Simulation summary

Formula	Theory	Remark	Result
glassy B0.51Si0.49O1.745	r2SCAN with HSE06's shift	a learned potential made the glass	theoretical Tauc optical gap 8.22 eV; n at 633 nm 1.460
glassy Si0.89Al0.11OxNy (N/(N+O) = 0.65)	DFT (r2SCAN)	a learned potential made the glass	dielectric constant κ (static) 7.53
glassy Ge10Sb46Se44	DFT (r2SCAN)	a learned potential made the glass	dielectric constant κ (static) 25.3
glassy Zn0.65W0.2Ga0.15O1.475	DFT (r2SCAN)	a learned potential made the glass	dielectric constant κ (static) 11.6